an O vacancy with 2 N in place of 2 O beside it near the interface of amorphous Al2O3 on amorphous InGaZnO4 (distance from interface 1 into the amorphous Al2O3: 1.2 Å) was studied in HSE06 (remark: one site in one model; shallow levels aren't counted; includes a wider rearrangement of the stack; a more oxidized form may be more stable), where its equilibrium trap charge state with EF at Ev of a-InGaZnO4 equals 5 e. an O-vacancy defect with NH added, near the a-SiO2/a-InGaZnO4 heterointerface (distance from interface 1 into the amorphous InGaZnO4: 2.2 Å) was studied in HISS (remark: one site in one model; shallow levels aren't counted; the passivant doesn't stay bonded at the defect; the defect moves or rebonds away from this site; a nearby site is lower; a lower state of another sort isn't counted; includes a wider rearrangement of the stack; a more oxidized form may be more stable), where its equilibrium trap charge state with EF at Ev of a-InGaZnO4 equals 6 e and its q at EF = E_CBM of amorphous InGaZnO4 equals 0.00 e. oxygen vacancy with 2 incorporated hydrogen atoms near the interface of amorphous HfO2 on amorphous InGaZnO4 (distance from interface 2 into the amorphous InGaZnO4: 2.0 Å) was studied in TASK (remark: one site in one model; shallow levels aren't counted; the passivant doesn't stay bonded at the defect), where its equilibrium trap charge state with EF at Ev of a-InGaZnO4 equals 4 e and its q at EF = E_CBM of amorphous InGaZnO4 equals 2 e.